Calculated properties

- Ba2P (P-3m1): r²SCAN+rVV10 (remark: metallic, and in good metals electrons carry most of the heat) bulk over shear modulus 3.03, longitudinal sound speed 2.42 km/s, transverse sound speed 1.16 km/s, mean sound speed 1.30 km/s, Debye temperature 105 K, minimum lattice thermal conductivity 0.19 W/(m K)